Simulation summary

crystal; case; functional; remark; E − E_v of Ge for the vertical -1 → -2 transition [eV]; relaxation energy after the vertical transition from charge -1 to -2 [eV]; E − E_v of Ge for the vertical -2 → -1 transition [eV]; relaxation energy after the vertical transition from charge -2 to -1 [eV]; mass-weighted distortion ΔQ (-1/-2) [amu^½ Å]
a regular Ge-Ge bond near the interface of nitrided GeO2 on Ge(001); 0.1 Å into the amorphous GeO2 from interface 2, at a site bonded to 3 Ge + 1 O; HSE; "one site in one model; a metastable level; not converged with the cell's size; this method missed its lab check"; 0.69; 0.20; 0.36; 0.13; 3.4
Si vacancy near the Si(001)/pseudomorphic Ge interface; d = 7.5 Å into Si from interface 1, 4 bonded Si neighbours; HSE; "one site in one model; one charge is only metastable; this method missed its lab check; includes rebonding"; 0.27; 0.38; -0.28; 0.17; 9.8